We ran PET-OMat-S (machine-learned potential) on YBiSbO4Br (I4/mmm) (+0.75% biaxial strain in the (001) plane) (remark: without LO-TO splitting) and found that its highest optical phonon frequency at Γ is 533 1/cm.

When β-H2CoO2 (-1% (0001) biaxial strain) is calculated with rev-vdW-DF2 (remark: doubtful: the average over energy may be far from the value at the Fermi level itself, and can even change the other way), the electronic DOS in a window of about ±0.2 eV centered on the Fermi energy is 0.866 states/eV per atom.